Calculated properties

Calculations on As on Si's site next to Mg on Si's site in 4H-SiC [P63mc] (4H polytype, charge +1, spin 1, on the hexagonal site of Si and the quasi-cubic site of Si, about Cs symmetry) with HSE yield a total arsenic spin population of 0.00 electrons, a total carbon spin population of 1.85 electrons, a total magnesium spin population of 0.10 electrons and a total silicon spin population of 0.05 electrons.
With DD-PBE0 on HSE06 geometries, we obtain for As_In in In1 P1 (net charge +1, spin state S = 1/2, defect symmetry ~Td) a total arsenic spin population of 0.06 electrons, a total indium spin population of 0.11 electrons and a total phosphorus spin population of 0.83 electrons.
Calculations on Fe_i in As1 Ga1 (defect charge +1, electron spin 3/2, point symmetry close to C_3v) with DD-PBE0 on HSE06 geometries yield a total arsenic spin population of 0.12 electrons, a total iron spin population of 2.79 electrons and a total gallium spin population of 0.08 electrons.